DFT results

At the r2SCAN level, MgAuB4 in P6/mmm shows a DOS near E$_{F}$ (about ±0.2 eV) of 0.271 states/eV per atom.
At the HSE06 level, MnCoPd$_{2}$Ni$_{2}$ in P2/m, no. 10 (under uniaxial strain of +1.5% in the [010] direction, other dimensions fixed) shows a DOS near E$_{F}$ (about ±0.2 eV) of 0.222 states/eV per atom, an electron spin polarization in an energy window around E$_{F}$ of -13.31 % and a largest on-site spin moment of 4.147 μ_B.
At the PBEsol level, Hf3Cr2C2N3 in R3m (on the lattice of Ti3Cr2C2N3) (remark: doubtful) shows a DOS near E$_{F}$ (about ±0.2 eV) of 0.315 states/eV per atom, an electron spin polarization in an energy window around E$_{F}$ of -32.80 % and a largest on-site spin moment of 1.822 μ_B.
At the HISS+SOC level, La2Au2AlInGa4 in Pmm2, #25 shows a DOS near E$_{F}$ (about ±0.2 eV) of 0.195 states/eV per atom.
At the r2SCAN level, Ta$_{2}$CoCu in I4/mmm, no. 139 shows a DOS near E$_{F}$ (about ±0.2 eV) of 0.814 states/eV per atom, a G$_{Hill}$ of 56.87 GPa, a Young's modulus E in the Hill approximation of 156.3 GPa, an elastic stiffness constant C$_{11}$ of 235.3 GPa, an elastic stiffness constant C$_{12}$ of 213.0 GPa and an elastic stiffness constant C$_{13}$ of 172.0 GPa.
At the rev-vdW-DF2 level, Ti$_{2}$NbSe$_{3}$Te$_{3}$ in P3m1, no. 156 shows a DOS near E$_{F}$ (about ±0.2 eV) of 0.609 states/eV per atom.
At the BLYP level, Mg$_{3}$Cu$_{4}$Al in I4/mmm, no. 139 shows a DOS near E$_{F}$ (about ±0.2 eV) of 0.235 states/eV per atom.
At the PBEsol level, Mn3FeB3C in Pm (+2.4% biaxial strain in the (001) plane, other dimensions held) shows a DOS near E$_{F}$ (about ±0.2 eV) of 0.511 states/eV per atom, an electron spin polarization in an energy window around E$_{F}$ of -44.28 %, a largest on-site spin moment of 1.707 μ_B, an elastic strain energy of 19.76 meV atom⁻¹ and an average of the two in-plane principal stresses (tension taken as positive) of 15.96 GPa.
According to LDA, Au$_{3}$CuInBi in P3m1, no. 156 (fixed Ni$_{3}$CuInBi cell) has a DOS near E$_{F}$ (about ±0.2 eV) of 0.254 states/eV per atom.
At the TASK level, Ru$_{7}$Co in Fm-3m, no. 225 (+1.6% biaxial strain in (001), no Poisson relaxation) shows a DOS near E$_{F}$ (about ±0.2 eV) of 1.046 states/eV per atom.
According to optB88-vdW, SrLaRu2Ge2 in P4mm has a DOS near E$_{F}$ (about ±0.2 eV) of 0.735 states/eV per atom.
According to WC, Mn$_{3}$CoPd$_{2}$ in P4/mmm, no. 123 has a DOS near E$_{F}$ (about ±0.2 eV) of 0.609 states/eV per atom, an electron spin polarization in an energy window around E$_{F}$ of 11.57 % and a largest on-site spin moment of 3.768 μ_B.
According to SCAN, Nb$_{3}$Ru$_{2}$Mo$_{4}$ in P-3m1, no. 164 (remark: doubtful) has a DOS near E$_{F}$ (about ±0.2 eV) of 0.899 states/eV per atom.
At the HSE06 level, Ti$_{3}$VB$_{4}$ in Cm, no. 8 shows a DOS near E$_{F}$ (about ±0.2 eV) of 0.301 states/eV per atom.
According to r2SCAN+D3(BJ), Hf$_{3}$Te$_{2}$ in I4/mmm, no. 139 (under uniaxial strain of +2.25% in the [100] direction, other dimensions fixed) has a DOS near E$_{F}$ (about ±0.2 eV) of 0.420 states/eV per atom, an elastic strain energy of 5.652 meV atom⁻¹ and a uniaxial stress σ (positive in tension) of 3.242 GPa.
According to PBEsol, CsBe$_{4}$Sb$_{3}$ in P4/mmm, no. 123 has a DOS near E$_{F}$ (about ±0.2 eV) of 0.049 states/eV per atom, a G$_{Hill}$ of 20.04 GPa, a Young's modulus E in the Hill approximation of 50.95 GPa, an elastic stiffness constant C$_{11}$ of 86.71 GPa, an elastic stiffness constant C$_{12}$ of 13.99 GPa and an elastic stiffness constant C$_{13}$ of 21.32 GPa.